First-principles data

compound  system  method  remark  electronic contribution to the mean static polarizability [Å^3]
gaseous InMe2Cl  name: chlorodimethylindium  ωB97M-V without VV10//ωB97X-D3(BJ)  not checked against measurements  11.5
gaseous MoCl5(SMe2)  name: pentachloro(dimethyl sulfide)molybdenum  ωB97M-V without VV10//ωB97X-D3(BJ)  not checked against measurements  25.8
gaseous Hf(SiH3)(OMe)3  name: trimethoxo(silyl)hafnium  ωB97M-V without VV10//ωB97X-D3(BJ)  not checked against measurements  19.4
gaseous In(NCO)3  name: tris(isocyanato)indium  ωB97M-V without VV10//ωB97X-D3(BJ)  not checked against measurements  13.9
gaseous Zn(CH2tBu)Cl  name: chloro(neopentyl)zinc  ωB97M-V without VV10//ωB97X-D3(BJ)  not checked against measurements  15.2
gaseous BH3(NCMe)  name: (acetonitrile)trihydridoboron  ωB97M-V without VV10//ωB97X-D3(BJ)  not checked against measurements  7.85
gaseous TeHF  name: fluorohydridotellurium  ωB97M-V without VV10//ωB97X-D3(BJ)  not checked against measurements  6.02
gaseous TaHCl2  name: dichlorohydridotantalum  ωB97M-V without VV10//ωB97X-D3(BJ)  not checked against measurements  10.9
gaseous SiMe3(tBu)  name: (tert-butyl)trimethylsilane  ωB97M-V without VV10//ωB97X-D3(BJ)  not checked against measurements  16.9
gaseous ZrEtCl3  name: trichloro(ethyl)zirconium  ωB97M-V without VV10//ωB97X-D3(BJ)  not checked against measurements  16.2
gaseous SnMe3(SMe)  name: (methanethiolato)trimethyltin  ωB97M-V without VV10//ωB97X-D3(BJ)  not checked against measurements  17.0
gaseous IrMe3  name: trimethyliridium  ωB97M-V without VV10//ωB97X-D3(BJ)  not checked against measurements  12.7